{"formula": "Ta4AuC2P", "sg": "P-6m2", "case": "neutral C-on-Au antisite, 32-atom cell", "xc": "PBEsol", "average DOS within approximately ±0.4 eV of the Fermi level [states/eV per atom]": 0.343}
{"formula": "tetragonal ZrPd₆Zn", "sg": "P4/mmm, no. 123", "case": "neutral Zn vacancy, supercell of 32 atoms", "xc": "optPBE-vdW", "average DOS within approximately ±0.4 eV of the Fermi level [states/eV per atom]": 0.706}
{"formula": "Y2PdAg", "sg": "Fm-3m", "case": "Pb substituting for Ag, 12.5% Pb", "xc": "PBEsol", "average DOS within approximately ±0.4 eV of the Fermi level [states/eV per atom]": 0.691}
{"formula": "2H-niobium disulfide", "case": "W incorporated on the Nb sublattice, substituted fraction x = 1/8", "xc": "r²SCAN+rVV10", "remark": "doubtful: the cells may differ in a second way, such as a distortion that only some of them made, so their differences needn't come from the stated change", "average DOS within approximately ±0.4 eV of the Fermi level [states/eV per atom]": 0.579}
{"formula": "hexagonal Sc₁₀In₃Sb₃", "sg": "P6̄2m, no. 189", "case": "Hf incorporated on the Sc sublattice (next to 3 In, 3 Sb and 2 Sc), substituted fraction x = 1/20", "xc": "r2SCAN", "average DOS within approximately ±0.4 eV of the Fermi level [states/eV per atom]": 0.744}
{"formula": "orthorhombic LaNi₄Si", "sg": "Cmmm, no. 65", "case": "neutral La vacancy, supercell of 36 atoms", "xc": "HSE12", "average DOS within approximately ±0.4 eV of the Fermi level [states/eV per atom]": 0.330}
{"formula": "Sc6CoTe2", "sg": "P-62m", "case": "neutral Te-on-Sc antisite (13-fold site), 27-atom cell", "xc": "LDA", "average DOS within approximately ±0.4 eV of the Fermi level [states/eV per atom]": 1.005}
{"formula": "rock-salt zirconium nitride", "xc": "LDA", "average DOS within approximately ±0.4 eV of the Fermi level [states/eV per atom]": 0.327}
{"formula": "anti-CdI2-type Ti2O", "sg": "P-3m1", "case": "N substituting for O, 11.1% N", "xc": "GFN1-xTB (tight binding)", "average DOS within approximately ±0.4 eV of the Fermi level [states/eV per atom]": 2.594}
{"formula": "orthorhombic PdCuSn₄", "sg": "Fmmm, no. 69", "case": "neutral Sn antisite on the Pd site, supercell of 24 atoms", "xc": "HISS", "remark": "doubtful", "average DOS within approximately ±0.4 eV of the Fermi level [states/eV per atom]": 0.335}
{"formula": "rhombohedral Ti₃NbN", "sg": "R3̄m, no. 166", "xc": "HSE06", "average DOS within approximately ±0.4 eV of the Fermi level [states/eV per atom]": 0.446}
{"formula": "rhombohedral Sc₄Pt₂PdAg", "sg": "R3̄m, no. 166", "case": "neutral Pt antisite on the Pd site, supercell of 32 atoms", "xc": "r²SCAN+rVV10", "average DOS within approximately ±0.4 eV of the Fermi level [states/eV per atom]": 0.630}
{"formula": "orthorhombic MgIrZn", "sg": "Imma, no. 74", "case": "Au incorporated on the Ir sublattice, 25% Au substitution", "xc": "r²SCAN+D3(BJ)", "average DOS within approximately ±0.4 eV of the Fermi level [states/eV per atom]": 0.401}
{"formula": "Ba2IrPt3Ge4", "sg": "P-4m2", "case": "Sr substituting for Ba, 1 in 8", "xc": "HSE12s", "average DOS within approximately ±0.4 eV of the Fermi level [states/eV per atom]": 0.414}
{"formula": "cubic ZrCoZnIn", "sg": "F4̄3m, no. 216", "case": "neutral Zn antisite on the Zr site, supercell of 32 atoms", "xc": "r²SCAN+rVV10", "average DOS within approximately ±0.4 eV of the Fermi level [states/eV per atom]": 0.516, "spin polarization around the Fermi energy [%]": -43.50, "net μ_spin per cell [μ_B]": 8.169, "largest atomic spin magnetic moment [μ_B]": 1.504}
{"formula": "NbSe2", "sg": "P63/mmc", "case": "Re substituting for Nb (site 1 of 2), 1 in 12", "xc": "optB88-vdW", "remark": "doubtful: a reported test of magnetic order or of stability may not show what is said of it", "average DOS within approximately ±0.4 eV of the Fermi level [states/eV per atom]": 0.591}